Simulation summary

ordered BaSe0.5Te0.5 (010) surface (space group Pmmn), 13.5 Å slab
functional: HSE06 hybrid DFT
computed electronic band gap: 2.4 eV

Ga4N2PAs (010) surface (space group Cm), 7.1 Å slab
functional: HSE06 hybrid DFT
ionization potential: 5.5 eV

HfW3C4 (space group P-1)
functional: HSE06 hybrid DFT
average DOS within approximately ±0.4 eV of the Fermi level: 0.281 states/eV per atom

Fe2Pt3Ni3 (space group Pmmm), neutral Ni-on-Fe antisite, 32-atom cell, from the pure elements
functional: r²SCAN+rVV10
remark: doubtful: it includes the strain energy of another functional's geometry
formation energy: 0.7 eV

CaSb2S4 (space group P1), neutral Ca-on-Sb antisite (site 2 of 4), 28-atom cell, from the pure elements
functional: r2SCAN meta-GGA
remark: doubtful: it includes the strain energy of another functional's geometry
formation energy: -3.7 eV

Co3AuSn2 (10-10) surface (space group P-3m1), 14.9 Å slab
functional: r2SCAN meta-GGA
magnetization M: 0.7 Bohr magnetons per atom

Zr5Pb3As (space group P63/mcm), neutral missing lead atom, 36-atom supercell, referenced to the pure elements
functional: HSE06 hybrid DFT
remark: doubtful: it includes the strain energy of another functional's geometry
formation energy: 3.7 eV

Ga3AlP2Sb2 (space group R3m), (11-20) surface, 8.2 Å film
functional: HSE06 hybrid DFT
ionization potential: 5.3 eV